Simulation summary

1. tetragonal PuPdPt2 in #123: r2SCAN enthalpy of formation -0.86 eV/atom
2. La6CuZn5 in Immm: r2SCAN real part of the dielectric function at 633 nm -3.2, imaginary part of the relative permittivity at 633 nm 20
3. monoclinic Na2Y2PaS6 in #12: r2SCAN+rVV10 magnitude of ms(Pa) with SOC 0.81 μ_B, net spin magnetic moment including spin–orbit interaction 0.93 μB per formula unit
4. Na3InCl6 in P-31c: r2SCAN+rVV10 mh (∥ ab) 11 m_0, hole mass parallel to the c-axis 20 m_0
5. cubic CaRhPdSn in #216: r2SCAN enthalpy of formation -0.59 eV/atom
6. tetragonal Hf4RhIr3 in #139: r2SCAN DOS at the Fermi level 0.62 per eV per atom
7. Sr3BiO6 in P21/c: r2SCAN net spin magnetic moment including spin–orbit interaction 1.00 μB per formula unit
8. orthorhombic NbPd2 in #71: r2SCAN enthalpy of formation -0.44 eV/atom
9. Cu2RhGa in F-43m: r2SCAN number of electrons in occupied 3d states per Cu atom 9.7, occupied Cu 3d band centre relative to EF -3.21 eV, number of electrons in occupied 4d states per Rh atom 8.5, occupied Rh 4d band centre relative to EF -2.75 eV, number of electrons in occupied 4s states per Ga atom 1.2, occupied Ga 4s band centre relative to EF -7.62 eV
10. orthorhombic GaMo3S6 in #44: r2SCAN energy spacing of the two uppermost valence bands 0.00 eV
11. monoclinic Cs2TcI4Br2 in #12: r2SCAN+rVV10 electron effective mass along the b axis 3.6 m_0, effective mass of electrons at an angle of 28° to [101] 4.0 m_0, effective mass of electrons at an angle of 10° to [10−1] 12 m_0
12. rhombohedral Gd6BiO12 in #148: r2SCAN C11 226 GPa, C12 127 GPa, C13 92.6 GPa, C33 251 GPa, C44 51.5 GPa, C14 1.5 GPa
13. tetragonal CuAgGa4 in #123: r2SCAN number of electrons in occupied 4p states per Ga atom 2.1, occupied Ga 4p band centre relative to EF -3.68 eV
14. Cs3TiBr6 in C2/c: r2SCAN+U+rVV10 effective mass of electrons at an angle of 14° to [10−1] 36 m_0
15. tetragonal Ti4Fe3Pt in #123: r2SCAN ratio of absorption cross-section to particle volume for a small sphere suspended in water at wavelengths of 400 to 700 nm 12 μm²/μm³, ratio of absorption cross-section to particle volume for a small sphere suspended in water at wavelengths of 700 to 1350 nm 4.7 μm²/μm³
16. tetragonal Ba2Ca2Zn in #139: r2SCAN energy width ΔE of the hyperbolic window 0.00 eV, mean interband ε″ (800–2500 nm) 29